Calculated properties

* Sn$_{3}$Ni$_{6}$Sc$_{4}$Ge (Pm, No. 6): r2SCAN mean separation ⟨d⟩ between tin and its 7 closest neighbors 2.749 Å, mean separation ⟨d⟩ between germanium and its 7 closest neighbors 2.548 Å